DFT results

## orthorhombic Mn5Ni7 (Cmmm)
PBEsol results
remark: doubtful
V/N: 11 Å³/atom

## orthorhombic Zr2Co2Ni (Immm)
MACE-MPA-0 (machine-learned potential) results
shear modulus (VRH average): 35.69 GPa
polycrystalline Young's modulus (Hill): 99.62 GPa
VRH Poisson's ratio: 0.396
polycrystalline P-wave velocity: 5.145 km/s
transverse sound velocity v_t of the polycrystalline aggregate: 2.139 km/s
elastic-constant Debye temperature T_D: 290.3 K

## Pb3SnS2Se2 (Pmm2), +1% uniaxial strain along [100]
SOGGA results
energy difference ΔE with respect to the unstrained lattice: 0.382 meV atom⁻¹
uniaxial normal stress (compression negative): 0.436 GPa

## orthorhombic ScZr4In (Cmmm)
PBEsol results
K_0: 88 GPa

## NiCu5 (P-3m1)
PBEsol results
E_f: 0.0 eV per atom

## cubic MgLa3O (Pm-3m), +1% strain applied along the [001] axis
HSE06 results
average DOS within approximately ±0.2 eV of the Fermi level: 0.555 states/eV per atom

## orthorhombic La2AgAuSn4 (Amm2)
PET-OMat-S (machine-learned potential) results
V/N: 26 Å³/atom

## trigonal RbIrS2 (P-3m1)
GW (G0W0 from HSE06) results
calculated direct gap E_g,dir: 2.671 eV

## PbBi2O6 (P-31m)
r2SCAN results
calculated band-gap energy: 0.7 eV
measured: optical gap 1.92 eV (PbSb2O6 type, diffuse reflectance)

## CaScAl6 (P4/mmm), -1.5% biaxial strain in the (001) plane
PBEsol results
average DOS within approximately ±0.2 eV of the Fermi level: 0.346 states/eV per atom
energy difference ΔE with respect to the unstrained lattice: 5.006 meV atom⁻¹
average in-plane stress (σ_xx + σ_yy)/2 (tensile > 0): -2.884 GPa

## orthorhombic C2Cl4N3P (Cmcm), (010) biaxial strain, ε = -0.75%
HSE06+D3 results
calculated direct gap E_g,dir: 4.966 eV
energy difference ΔE with respect to the unstrained lattice: 0.210 meV atom⁻¹
average in-plane stress (σ_xx + σ_yy)/2 (tensile > 0): -0.103 GPa

## Cu2CdSiTe3S (Pc)
PBEsol results
calculated band-gap energy: 0.4 eV

## rhombohedral Ga5Al2As4Sb3 (R3m)
PET-OMAD-S (machine-learned potential) results
min. optical phonon freq. at Γ (imag. as negative): 29.92 cm^-1

## orthorhombic Ta5Rh (Cmmm), +1% strain applied along the [100] axis
HSE03 results
V/N: 17 Å³/atom

## Ga5Al2P5Sb2 (R3m)
r2SCAN results
E_f: -0.4 eV per atom

## monoclinic C6H18Si2S (C2/c)
HSE06+D3 results
avg. NN distance at the S site (2 neighbors): 2.156 Å

## La3Sb2Te (P63/mmc)
r2SCAN results
average DOS within approximately ±0.4 eV of the Fermi level: 0.397 states/eV per atom

## TiMoIrO9 (P4mm)
r2SCAN+rVV10 results
remark: doubtful: it includes the strain energy of another functional's geometry
E_f: -1.5 eV per atom

## orthorhombic FeCo2Ni2Pt (Amm2), Amm2 ordering, 50% unlike pairs
r2SCAN results
mass per unit volume: 11.40 g/cm³
mean nearest-neighbour (NN) spacing: 2.492 Å
a-axis length: 7.230 Å
unit-cell edge length b: 3.624 Å
cell length c: 10.81 Å

## rhombohedral ScPd2Ga4 (R-3m)
r2SCAN results
a-axis length: 4.342 Å
cell length c: 21.42 Å
mass per unit volume: 7.644 g/cm³
mean nearest-neighbour (NN) spacing: 2.586 Å
minimum first-shell coordination distance d_min of Ga: 2.548 Å
longest Ga bond length in the first coordination shell: 2.991 Å

## rhombohedral Ba3Mo2O9 (R-3m)
evGW@r2SCAN results
calculated direct gap E_g,dir: 4.204 eV

## rhombohedral KScTe2 (R-3m)
r2SCAN results
calculated band-gap energy: 1.2 eV

## tetragonal NaO4Cl (P42/nmc)
PBEsol results
min. optical phonon freq. at Γ (imag. as negative): -83.98 cm^-1
mean high-frequency relative permittivity: 2.203
zero-frequency electronic refractive index (directional average): 1.484
birefringence (n_e − n_o): 0.002
measured: NaO4Cl (Cmcm): size of the birefringence 0.012; NaO4Cl (orthorhombic, Cmcm): refractive index 1.4617 (single listed value)

## tetragonal CoPtAs (P4/nmm)
r2SCAN results
E_f: -0.1 eV per atom

## rhombohedral SnTi3S8 (R-3m)
GFN1-xTB (tight binding) results
remark: doubtful: it relaxed to a cell whose proportions differ from the given one's by over 8%
V/N: 17 Å³/atom

## Cu2Te2Se (C2/m)
r2SCAN results
mass per unit volume: 6.918 g/cm³
mean nearest-neighbour (NN) spacing: 2.651 Å
a-axis length: 6.761 Å
unit-cell edge length b: 3.882 Å
cell length c: 8.755 Å
lattice angle β of the conventional cell: 105.5 degrees

## monoclinic NbPt2S4Te2 (C2/m)
r2SCAN+D3(BJ) results
avg. NN distance at the Nb site (2 neighbors): 2.454 Å

## hexagonal In2PbC (P63/mmc)
HSE06 results
min. optical phonon freq. at Γ (imag. as negative): 17.06 cm^-1

## monoclinic Ta2VWC3 (Cm)
LAK results
average DOS within approximately ±0.2 eV of the Fermi level: 0.333 states/eV per atom

## monoclinic PdNi2SnIn6 (Pm)
SevenNet-0 (machine-learned potential) results
remark: doubtful: it relaxed to a cell whose proportions differ from the given one's by over 8%
E_f: -0.2 eV per atom

## orthorhombic Ga5InN6 (Pmm2)
PBEsol results
shear modulus (VRH average): 94.22 GPa
polycrystalline Young's modulus (Hill): 240.0 GPa
VRH Poisson's ratio: 0.273
empirical Vickers hardness estimate: 14.23 GPa
polycrystalline P-wave velocity: 6.912 km/s

## trigonal BaSrSe2O8 (P-3m1)
LDA results
V/N: 18 Å³/atom